Formula	Space group	System	Functional	Computed lowest direct bandgap [eV]
rhombohedral LuAgSSe	#166	biaxial ε$_∥$ = -3%, (11-20) plane	r²SCAN+D3(BJ)	1.920